r²SCAN+rVV10//rev-vdW-DF2 predicts that SiH4* + I* → SiH3* + HI* on the Si-terminated (10-11) surface of hexagonal MoSi2 (remark: the same calculation in rev-vdW-DF2 missed its lab check; the surface itself rearranges; only an estimate, as no saddle converged) has an activation barrier from the separately adsorbed reactants of 1.50 eV.
r²SCAN+rVV10 gives the reaction Zr* + 4 F* + 3 SiH4(g) → ZrH3F(g) + 3 SiH3F(g) at the added Zr atom (originally bonded to 6 F) on β-ZrF4(100) with one added ZrF4 unit (1.54 nm² cell) (remark: this method missed its lab check on which materials etch) an overall reaction energy per atom removed of 5.67 eV.
HSE predicts that near-interfacial oxygen vacancy in the Al2O3/In0.5Ga0.5As(110) system (5.5 Å into the amorphous Al2O3 from interface 2, the lower (110) face of In0.5Ga0.5As against Al2O3, at a site bonded to 3 Al, Fermi level at the VBM of In0.5Ga0.5As, against O2 molecules) (remark: one site in one model; not checked against measurements) has a formation energy (charge 0) of 6.39 eV.
rev-vdW-DF2 gives CH3C(C)(CH3)NH2 adsorbed on W(110) a shortest bond from adsorbate C to surface W of 2.10 Å, a shortest bond from adsorbate N to surface W of 2.29 Å, a longest C-C bond length within the adsorbate of 1.54 Å and a C-N bond length within the adsorbate of 1.52 Å.
r²SCAN predicts that a nitrogen interstitial (N_{i}) in HZO (space group #7) (M_tot = 0 μ_B at q = -1, M_tot = 1 μ_B at q = -2) (remark: one charge is never the lowest (negative U); the host also self-traps holes; such energies were too low in their lab check) has a vertical emission energy if radiative (hole capture at charge -2) of 0.64 eV.
RPBE ΔSCF on r²SCAN+rVV10 geometries gives a Cl atom (in AlCl2; bonded to Al, and to Cu of the surface) of the adsorbed product of the step AlCl3 → AlCl2* + Cl* on bare Cu(111) (coverage 1.14 per nm²) (remark: its lab check passed, but had no case like this; the product may have lower forms) a core-level Cl 2p3/2 binding energy (from the Fermi level, calibrated to one measured line) of 198.55 eV.
PBE0-D3(BJ)/SMD//B3LYP-D4 gives the aqueous cleavage of the In-N bond of [In(OH)3-NH2]⁻ (a cluster model of InN in an alkali) by HF (3 further explicit waters, etchant at 1 mol/L, a path on which the metal first binds the new group) (remark: this method missed its lab check; includes the metal's uptake of water; the metal may hold too few waters) a Gibbs energy of the product complex relative to the separated reactants (25 °C) of -70.4 kJ/mol.
r²SCAN+rVV10 predicts that the etch step (*Si)2(*SiF)SiF + F(g) → (*Si)(*SiF)SiF2 + *Si• (F• breaking the Si-Si back bond) on F-terminated Si(100)-(2×1), one F per dimer atom (1.18 nm² supercell) (remark: not checked against measurements; the path was followed in a higher electronic state) has a reaction energy (from the separated reactants to the product) of -3.74 eV.